compound  method  interface separation energy [J m⁻²]  closest atomic contact across the interface [Å]  work function difference (RuO₂ minus PrHg) [eV]
rutile RuO₂(100)/CsCl-type PrHg(110) interface  r2SCAN+rVV10  3.26  2.27  2.40